Computed values

gaseous RuI2(CO)4, name: tetracarbonyldiiodoruthenium by ωB97M-V//ωB97X-D3(BJ) → Ru 4d share of the extra electron's orbital in the fragmented anion 43 %, C 2p share of the extra electron's orbital in the fragmented anion 15 %, I 5p share of the extra electron's orbital in the fragmented anion 14 %, C 2s share of the extra electron's orbital in the fragmented anion 14 %, O 2p share of the extra electron's orbital in the fragmented anion 6 %, share of the extra electron's orbital in the fragmented anion that lies outside the free atoms' occupied shells 6 %